Simulation summary

Compound & Space group & Theory & Result \\
\hline
NiCuSi (nickel copper silicide) & P2_1/m & r²SCAN & ρ × λ (worst axis) 11.8 ×10⁻¹⁶ Ω m² \\
Sr4Pd5P5 (strontium palladium phosphide) & Cmcm & r²SCAN & ⟨V_Bader⟩(Sr) 17.8 Å3; ⟨V_Bader⟩(Pd) 21.2 Å3; ⟨V_Bader⟩(P) 21.4 Å3 \\